DFT results

When Cu7Ni2 [Immm] is calculated with MACE-MPA-0 (machine-learned potential), the bulk modulus is 144 GPa.
We ran HSE06 on Zn2AuCa2Sb3 [P6_3/mmc] (at 0.5 GPa) and found that its calculated band gap is 0.00 eV.